Computed values

Formula & Symmetry & System & Theory & Result \\
\hline
monoclinic HfO$_2$ & - & complex of a F-for-O substitution and a H interstitial ($\mathrm{F_{O}}$–$\mathrm{H_{i}}$), charge -2, at a 4-fold site of O, C1 symmetry, local vibrational mode: the 2nd highest of 3 & r²SCAN & fractional contribution of the defect's hydrogen atom to the kinetic energy of the mode 0.98 \\
4H-SiC & P6$_3$mc & complex of a B-for-Si substitution and a C interstitial ($\mathrm{B_{Si}}$–$\mathrm{C_{i}}$), 4H polytype, charge -1, Cs symmetry, local vibrational mode: the 3rd highest of 3, mostly of atoms other than the defect's C and B, in a phonon gap & r²SCAN & kinetic-energy fraction of the mode carried by the higher-contributing of 2 C atoms 1.60 Å from the defect's C 0.32; kinetic energy distribution (KED) fraction of the mode for C at 1.60 Å from the defect C (lower-share atom of 2) 0.26; kinetic energy distribution (KED) fraction for one carbon atom 1.61 Å from the defect's boron 0.07 \\
baddeleyite (ZrO$_2$) & - & complex of a Si-for-Zr substitution and a H interstitial ($\mathrm{Si_{Zr}}$–$\mathrm{H_{i}}$), charge -1, C1 symmetry, local vibrational mode: the 3rd highest of 6 & r²SCAN & fractional contribution to the kinetic energy of the mode from one oxygen atom located 1.64 Å from the defect silicon 0.50; fractional contribution of the defect's hydrogen atom to the kinetic energy of the mode 0.25; fractional contribution to the kinetic energy of the mode from one oxygen atom located 1.63 Å from the defect silicon 0.11; fractional contribution of the defect's silicon atom to the kinetic energy of the mode 0.10 \\
GaN & - & N interstitial ($\mathrm{N_{i}}$), charge +1, Cs symmetry, local vibrational mode: the 2nd highest of 2, in a phonon gap & r²SCAN & fractional contribution of the defect's nitrogen atom to the kinetic energy of the mode 0.38; fraction of the mode's kinetic energy on one N atom 1.26 Å from the defect N atom 0.37; squared amplitude of the normalized mass-weighted eigenvector on a Ga atom close to the defect 0.06; greater of the fractional contributions to the mode kinetic energy from the 2 Ga neighbours 1.95 Å away from the N of the defect 0.05; fraction of the mode's kinetic energy on a Ga atom 1.95 Å from the defect's N atom (smaller fraction of 2 such atoms) 0.05; inclination to the c axis of the motion of the nitrogen atom in the defect 54 deg \\
ordered Hf$_{0.5}$Zr$_{0.5}$O$_2$ & Pc & complex of a Hf-site vacancy and a H interstitial ($\mathrm{V_{Hf}}$–$\mathrm{H_{i}}$), polar orthorhombic phase, Hf and Zr in alternate (001) planes, charge -3, C1 symmetry, local vibrational mode: the 2nd highest of 2, a bend or wag of H across its bond to O & r²SCAN & fractional contribution of the defect's hydrogen atom to the kinetic energy of the mode 0.82; fractional contribution to the kinetic energy of the mode from one oxygen atom located 0.97 Å from the defect hydrogen 0.12 \\
alpha-quartz SiO$_2$ & - & complex of a B-for-Si substitution and a Na interstitial ($\mathrm{B_{Si}}$–$\mathrm{Na_{i}}$), charge 0, C1 symmetry, local vibrational mode: the 2nd highest of 3, in a phonon gap & r²SCAN & fractional contribution of the defect's boron atom to the kinetic energy of the mode 0.46; normalised kinetic energy distribution (KED) weight of the Si atom contributing more to the mode out of 2 nearby 0.19; fractional contribution to the kinetic energy of the mode from one oxygen atom located 1.43 Å from the defect boron 0.10; mode kinetic energy fraction on the smaller contributor of 2 nearby Si atoms 0.06; fractional contribution to the kinetic energy of the mode from one oxygen atom located 1.45 Å from the defect boron 0.04; fractional contribution to the kinetic energy of the mode from one oxygen atom located 1.50 Å from the defect boron 0.02 \\
hafnon (HfSiO$_4$) & - & B-for-Si substitution ($\mathrm{B_{Si}}$), charge -1, D2d symmetry, local vibrational mode: the 3rd highest of 3, mostly of atoms other than the defect's B, in a phonon gap & r²SCAN & highest single-atom kinetic energy fraction of the mode among 4 O neighbors at 1.51 Å from the defect B atom 0.22; fractional contribution to the mode's kinetic energy from the 2nd largest contributor of 4 oxygen atoms 1.51 Å from the defect's boron 0.22; proportion of the vibrational mode's kinetic energy carried by an O neighbour 1.51 Å away from the B of the defect (3rd greatest share of 4 such neighbours) 0.22; 4th largest fractional contribution to the kinetic energy of the mode among the 4 oxygen atoms 1.51 Å from the defect's boron atom 0.22 \\
beta-Si$_3$N$_4$ & - & C interstitial ($\mathrm{C_{i}}$), charge +1, C1 symmetry, local vibrational mode: the highest of 2, mainly a stretch of N-C & r²SCAN & fractional contribution of the defect's carbon atom to the kinetic energy of the mode 0.59; fractional contribution to the kinetic energy of the mode from one nitrogen atom located 1.36 Å from the defect carbon 0.37; inclination to the c axis of the motion of the carbon atom in the defect 67 deg \\